First-principles data

In6Ga2Te7S [Amm2]; PET-OMat-S (machine-learned potential); ΔH_f: -0.32 eV atom⁻¹
Y2Sc5N7 [Immm]; MACE-MPA-0 (machine-learned potential); ΔH_f: -1.85 eV atom⁻¹
AuInNF [R3m]; PET-MAD-S 1.6 (machine-learned potential) (remark: doubtful: it includes the strain energy of another functional's geometry); ΔH_f: -0.23 eV atom⁻¹
In4ISe2S [Cm]; DFT (PBE); ΔH_f: -0.34 eV atom⁻¹